| Formula | Symmetry | Functional | Energy above hull [meV/atom] | Cohesive energy [eV/atom] | Density [g/cm³] |
|---|---|---|---|---|---|
| monoclinic YAlSe₃ | Cm, no. 8 | r2SCAN+rVV10 | 52 | 4.78 | 4.24 |